DFT results

r2SCAN+D3(BJ) gives InGa2PBi2 (P3m1) a density of states within about 0.2 eV of the Fermi level of 0.124 states/eV per atom. vdW-DF2 predicts that tetragonal ordered Mg<sub>0.5</sub>Zn<sub>0.5</sub>Ti (P4mm) has a density of states within about 0.2 eV of the Fermi level of 1.089 states/eV per atom and a mean Fermi velocity of 2.280 10⁵ m/s.